Ru(dmbd)(CO)3 adsorbed on Ru(10-15) precovered with 5.9 NH per nm², 1.69 nm² cell, dmbd: 2,3-dimethylbutadiene by r2SCAN+rVV10//rev-vdW-DF2 (remark: the same calculation in rev-vdW-DF2 missed its lab check on clean surfaces; the layer rearranges into a higher form than its reference, and a lower one may exist; an adsorbed state may be short-lived; the search may have missed a lower arrangement of the layer) -> adsorption energy E_ads (negative = bound) -3.55 eV
MoCl5 on N(CH3)2-covered, Si-terminated Mo3Si(110) (N(CH3)2 coverage 3.0 nm⁻²), cell cross-section 1.35 nm^2 by optB88-vdW//rev-vdW-DF2 (remark: the same calculation in rev-vdW-DF2 missed its lab check on clean surfaces; the layer rearranges into a higher form than its reference, and a lower one may exist) -> adsorption energy E_ads (negative = bound) -3.19 eV
SiH3(NiPr2) adsorbed on hydroxylated monoclinic HfO2(001), with 7.6 bridging OH per nm², coverage 0.95 per nm², intact by r2SCAN+rVV10 (remark: not checked against measurements) -> adsorption energy (negative if bound) -1.07 eV